Calculated properties

RbNaFeBr4 [P21] by r2SCAN+U+rVV10 shifted to the HSE06 gap → refractive index at 589 nm (at 13° from c) 1.77, refractive index at 589 nm (along b) 1.77, refractive index at 589 nm (at 31° from a) 1.78